DFT results

| crystal | space group | method | remark | result |
|---|---|---|---|---|
| Sr$_3$MoO$_6$ | P2$_1$/c | hybrid DFT (HSE06) | - | computed minimum direct band gap 3.90 eV |
| ordered RbTa$_{0.5}$Nb$_{0.5}$O$_3$ | I4mm | r2SCAN, of the electrons alone, at long wavelengths | - | birefringence magnitude 0.225; refractive index n 2.184 |
| NaLi$_2$PO$_4$ | Pmn2$_1$ | DFT (r2SCAN) | without LO-TO splitting | highest Γ-point phonon frequency 1084 cm⁻¹ |
| Li$_2$BaSn$_2$Te$_4$ | R$\bar{3}$m | r2SCAN, of the electrons alone, at long wavelengths | - | birefringence magnitude 0.372; refractive index n 3.181 |